1. [Au(H2O)4]³⁺(aq) + C2H8N2(aq) ⇌ [Au(C2H8N2)(H2O)2]³⁺(aq) + 2 H2O, ligand, in any protonation state: ethylenediamine: PBE0-D3(BJ)/SMD//B3LYP-D4 with no outer waters (remark: the same calculation in ωB97M-V/SMD missed its lab check; the method's mean absolute error on like measurements is 8.8 log units) log K for binding at 25 °C 50.0
2. aqueous equilibrium [Ce(H2O)9]⁴⁺ + C3H2O4²⁻ ⇌ [Ce(C3H3O4)(OH)(H2O)6]²⁺ + 2 H2O, ligand, in any protonation state: malonate: LC-ωPBE-D3(BJ)/SMD//B3LYP-D4 with no outer waters (remark: the same calculation in ωB97M-V/SMD missed its lab check; the method's mean absolute error on like measurements is 8.8 log units) log K for binding at 25 °C 30.3
3. the aqueous equilibrium [Ni(H2O)6]²⁺ + CH5N ⇌ [Ni(CH5N)(H2O)5]²⁺ + H2O, ligand, in any protonation state: methylamine: LC-ωPBE-D3(BJ)/SMD//B3LYP-D4 with no outer waters (remark: the same calculation in ωB97M-V/SMD missed its lab check; the method's mean absolute error on like measurements is 8.8 log units) log K for binding at 25 °C 6.3
4. the aqueous equilibrium [Ag(H2O)4]⁺ + C6H4N3⁻ ⇌ [Ag(C6H4N3)(H2O)] + 3 H2O, ligand, in any protonation state: benzotriazole: r2SCAN-D4/SMD//B3LYP-D4 with 12 explicit outer waters (remark: the same calculation in ωB97M-V/SMD missed its lab check; the method's mean absolute error on like measurements is 1.9 log units) log K for binding at 25 °C 5.0
5. displacement of 2 H2O from [Co(H2O)6]²⁺(aq) by C2H4NO2⁻(aq) to form [Co(C2H4NO2)(H2O)4]⁺(aq), ligand, in any protonation state: glycinate: ωB97M-V/SMD//B3LYP-D4 with 12 explicit outer waters (remark: this method missed its lab check; the method's mean absolute error on like measurements is 1.8 log units) log K for binding at 25 °C 6.7, standard Gibbs free energy of reaction at 25 °C -38.0 kJ/mol
6. the aqueous equilibrium [InF2(H2O)4]⁺ + F⁻ ⇌ [InF3(H2O)4]: ωB97M-V/SMD//B3LYP-D4 with no outer waters (remark: this method missed its lab check; the method's mean absolute error on like measurements is 8.1 log units; a structure keeps a stray imaginary mode) log K for binding at 25 °C 13.4, standard Gibbs free energy of reaction at 25 °C -76.5 kJ/mol
7. complexation equilibrium [FeCl(H2O)5]²⁺ + Cl⁻ ⇌ [FeCl2(H2O)4]⁺ + H2O in water: r2SCAN-D4/SMD//B3LYP-D4 with 12 explicit outer waters (remark: the same calculation in ωB97M-V/SMD missed its lab check; the method's mean absolute error on like measurements is 1.9 log units) log K for binding at 25 °C -1.8
8. ligand exchange [Co(H2O)6]²⁺ + H2P2O7²⁻ ⇄ [Co(H2P2O7)(H2O)4]⁰ + 2 H2O in aqueous medium, ligand, in any protonation state: pyrophosphate: ωB97M-V/C-PCM//B3LYP-D4 with no outer waters (remark: the same calculation in ωB97M-V/SMD missed its lab check) log K for binding at 25 °C 19.0
9. ligand exchange [Zn(H2O)6]²⁺ + C2H2O2S²⁻ ⇄ [Zn(C2H2O2S)(H2O)4]⁰ + 2 H2O in aqueous medium, ligand, in any protonation state: thioglycolate: DLPNO-CCSD(T)/CBS//B3LYP-D4 plus ωB97M-V/SMD solvation with no outer waters (remark: the same calculation in ωB97M-V/SMD missed its lab check; the method's mean absolute error on like measurements is 9.5 log units) log K for binding at 25 °C 23.7
10. displacement of 2 H2O from [Zn(H2O)6]²⁺(aq) by CH3S⁻(aq) to form [Zn(CH3S)(H2O)4]⁺(aq), ligand, in any protonation state: methanethiolate: PBE0-D3(BJ)/SMD//B3LYP-D4 with no outer waters (remark: the same calculation in ωB97M-V/SMD missed its lab check; the method's mean absolute error on like measurements is 8.8 log units) log K for binding at 25 °C 17.2
11. binding equilibrium C6H5O7³⁻ + [Ca(H2O)9]²⁺ ⇄ [Ca(C6H5O7)(H2O)5]⁻ + 4 H2O (aqueous), ligand, in any protonation state: citrate: ωB97M-V/C-PCM//B3LYP-D4 with no outer waters (remark: the same calculation in ωB97M-V/SMD missed its lab check) log K for binding at 25 °C 23.0
12. ligand substitution reaction [In(NH3)5(H2O)]³⁺ + NH3 → [In(NH3)6]³⁺ + H2O in water: ωB97M-V/SMD//B3LYP-D4 with 12 explicit outer waters (remark: this method missed its lab check; the method's mean absolute error on like measurements is 1.8 log units) log K for binding at 25 °C 1.8, standard Gibbs free energy of reaction at 25 °C -10.4 kJ/mol
13. the aqueous equilibrium [Cr(H2O)6]³⁺ + C5H7O2⁻ ⇌ [Cr(C5H7O2)(H2O)4]²⁺ + 2 H2O, ligand, in any protonation state: acetylacetonate: r2SCAN-D4/SMD//B3LYP-D4 with 12 explicit outer waters (remark: the same calculation in ωB97M-V/SMD missed its lab check; the method's mean absolute error on like measurements is 1.9 log units) log K for binding at 25 °C 15.1
14. reaction [Cr(H2O)6]³⁺ + C3H2O4²⁻ ⇌ [Cr(C3H2O4)(H2O)4]⁺ + 2 H2O in aqueous solution, ligand, in any protonation state: malonate: r2SCAN-D4/SMD//B3LYP-D4 with 12 explicit outer waters (remark: the same calculation in ωB97M-V/SMD missed its lab check; the method's mean absolute error on like measurements is 1.9 log units) log K for binding at 25 °C 14.9
15. ligand substitution reaction [Ga(C2H7NO)(H2O)4]³⁺ + C2H7NO → [Ga(C2H7NO)(C2H8NO)(OH)(H2O)2]³⁺ + H2O in water, ligand, in any protonation state: ethanolamine: LC-ωPBE-D3(BJ)/SMD//B3LYP-D4 with no outer waters (remark: the same calculation in ωB97M-V/SMD missed its lab check; the method's mean absolute error on like measurements is 8.8 log units) log K for binding at 25 °C 10.2
16. aqueous equilibrium [Au(S2O3)(H2O)]⁻ + S2O3²⁻ ⇌ [Au(S2O3)2]³⁻ + H2O, ligand, in any protonation state: thiosulfate: r2SCAN-D4/SMD//B3LYP-D4 with 12 explicit outer waters (remark: the same calculation in ωB97M-V/SMD missed its lab check; the method's mean absolute error on like measurements is 1.9 log units) log K for binding at 25 °C 9.9
17. the aqueous equilibrium [BiCl2(H2O)6]⁺ + Cl⁻ ⇌ [BiCl3(H2O)3] + 3 H2O: LC-ωPBE-D3(BJ)/SMD//B3LYP-D4 with no outer waters (remark: the same calculation in ωB97M-V/SMD missed its lab check; the method's mean absolute error on like measurements is 8.8 log units) log K for binding at 25 °C 12.6
18. reaction [Ru(H2O)6]³⁺ + C4H5NO4²⁻ ⇌ [Ru(C4H5NO4)(H2O)3]⁺ + 3 H2O in aqueous solution, ligand, in any protonation state: iminodiacetate: ωB97M-V/C-PCM//B3LYP-D4 with no outer waters (remark: the same calculation in ωB97M-V/SMD missed its lab check) log K for binding at 25 °C 60.7
19. [Zn(H2O)6]²⁺ + CH2N5⁻ = [Zn(CH2N5)(H2O)5]⁺ + H2O (aqueous), ligand, in any protonation state: 5-aminotetrazolate: ωB97M-V/C-PCM//B3LYP-D4 with no outer waters (remark: the same calculation in ωB97M-V/SMD missed its lab check) log K for binding at 25 °C 7.1
20. [Cu(H2O)6]²⁺ + H2PO2⁻ = [Cu(H2PO2)(H2O)5]⁺ + H2O (aqueous), ligand, in any protonation state: hypophosphite: ωB97M-V/C-PCM//B3LYP-D4 with no outer waters (remark: the same calculation in ωB97M-V/SMD missed its lab check) log K for binding at 25 °C 12.6
21. the aqueous equilibrium [Al(H2O)6]³⁺ + C3H6NO2⁻ ⇌ [Al(C3H7NO2)(OH)(H2O)4]²⁺ + H2O, ligand, in any protonation state: β-alaninate: PBE0-D3(BJ)/SMD//B3LYP-D4 with 12 explicit outer waters (remark: the same calculation in ωB97M-V/SMD missed its lab check; the method's mean absolute error on like measurements is 2.2 log units) log K for binding at 25 °C 6.5
22. formation of [SbF4(H2O)]⁻ from [SbF3(H2O)2] and F⁻ in water with release of H2O: r2SCAN-D4/SMD//B3LYP-D4 with 12 explicit outer waters (remark: the same calculation in ωB97M-V/SMD missed its lab check; the method's mean absolute error on like measurements is 1.9 log units) log K for binding at 25 °C 2.3
23. aqueous equilibrium [SbCl3(H2O)] + Cl⁻ ⇌ [SbCl4(H2O)]⁻: ωB97M-V/SMD//B3LYP-D4 with 12 explicit outer waters (remark: this method missed its lab check; the method's mean absolute error on like measurements is 1.8 log units) log K for binding at 25 °C 0.2, standard Gibbs free energy of reaction at 25 °C -1.2 kJ/mol
24. aqueous-phase ligand exchange [Ag(H2O)5]⁺ + SO4²⁻ → [Ag(SO4)(H2O)3]⁻ + 2 H2O, ligand, in any protonation state: sulfate: PBE0-D3(BJ)/SMD//B3LYP-D4 with no outer waters (remark: the same calculation in ωB97M-V/SMD missed its lab check; the method's mean absolute error on like measurements is 8.8 log units; a structure keeps a stray imaginary mode) log K for binding at 25 °C 7.3
25. reaction [Zn(H2O)6]²⁺ + C3H4N2 ⇌ [Zn(C3H4N2)(H2O)5]²⁺ + H2O in aqueous solution, ligand, in any protonation state: imidazole: ωB97M-V/SMD//B3LYP-D4 with 12 explicit outer waters (remark: this method missed its lab check; the method's mean absolute error on like measurements is 1.8 log units) log K for binding at 25 °C 4.3, standard Gibbs free energy of reaction at 25 °C -24.8 kJ/mol
26. reaction [CrCl5(H2O)]²⁻ + Cl⁻ ⇌ [CrCl6]³⁻ + H2O in aqueous solution: LC-ωPBE-D3(BJ)/SMD//B3LYP-D4 with no outer waters (remark: the same calculation in ωB97M-V/SMD missed its lab check; the method's mean absolute error on like measurements is 8.8 log units) log K for binding at 25 °C -4.4
27. the aqueous equilibrium [GaF(H2O)5]²⁺ + F⁻ ⇌ [GaF2(H2O)4]⁺ + H2O: ωB97M-V/SMD//B3LYP-D4 with no outer waters (remark: this method missed its lab check; the method's mean absolute error on like measurements is 8.1 log units) log K for binding at 25 °C 22.8, standard Gibbs free energy of reaction at 25 °C -130.3 kJ/mol
28. the aqueous equilibrium [Co(SO4)(H2O)5] + SO4²⁻ ⇌ [Co(SO4)2(H2O)4]²⁻ + H2O, ligand, in any protonation state: sulfate: LC-ωPBE-D3(BJ)/SMD//B3LYP-D4 with no outer waters (remark: the same calculation in ωB97M-V/SMD missed its lab check; the method's mean absolute error on like measurements is 8.8 log units) log K for binding at 25 °C 6.9
29. aqueous equilibrium [In(H2O)6]³⁺ + CN⁻ ⇌ [In(CN)(H2O)6]²⁺, ligand, in any protonation state: cyanide: PBE0-D3(BJ)/SMD//B3LYP-D4 with 12 explicit outer waters (remark: the same calculation in ωB97M-V/SMD missed its lab check; the method's mean absolute error on like measurements is 2.2 log units) log K for binding at 25 °C 3.5
30. [Mg(H2O)6]²⁺ + H2PO4⁻ = [Mg(H2PO4)(H2O)5]⁺ + H2O (aqueous), ligand, in any protonation state: phosphate: LC-ωPBE-D3(BJ)/SMD//B3LYP-D4 with no outer waters (remark: the same calculation in ωB97M-V/SMD missed its lab check; the method's mean absolute error on like measurements is 8.8 log units) log K for binding at 25 °C 4.2
31. the aqueous equilibrium [Fe(H2O)6]³⁺ + C3H10N2 ⇌ [Fe(C3H11N2)(OH)(H2O)4]³⁺ + H2O, ligand, in any protonation state: 1,3-diaminopropane: ωB97M-V/C-PCM//B3LYP-D4 with no outer waters (remark: the same calculation in ωB97M-V/SMD missed its lab check) log K for binding at 25 °C 25.6
32. reaction [Fe(H2O)6]³⁺ + C4H4O6²⁻ ⇌ [Fe(C4H4O6)(H2O)4]⁺ + 2 H2O in aqueous solution, ligand, in any protonation state: L-tartrate: ωB97M-V/C-PCM//B3LYP-D4 with no outer waters (remark: the same calculation in ωB97M-V/SMD missed its lab check) log K for binding at 25 °C 37.2